KGdSiTe4 [P21] / r²SCAN+rVV10 shifted to the HSE06 gap / refractive index at long wavelengths 2.66 / electronic permittivity 7.08 / refractive index at 589 nm 3.09 / birefringence at long wavelengths 0.204 / birefringence at 589 nm 0.415 / onset of direct absorption at 1 per μm 2.01 eV
RbSrMnBr5 [C2/c] / r²SCAN+U+rVV10 / electron mass (along b) 0.37 m_e / electron mass (at 14° from the normal to the bc plane) 0.38 m_e / electron mass (at 14° from c) 0.42 m_e